Calculated properties

| Crystal | Case | Theory | Remark | 0/-1 CTL relative to the GaN VBM [eV] |
|---|---|---|---|---|
| near-interface H interstitial at Al2O3 on GaN(0001) | depth 0.6 Å in amorphous Al2O3 from interface 1 (Ga-polar (0001) GaN/a-Al2O3), q = +1: bonded to 1 O, q = -1: bonded to 1 Al | TASK | one site in one model; a metastable level in HSE06; its depth differs with its charge; the same calculation in HSE06 missed its lab check | 0.40 |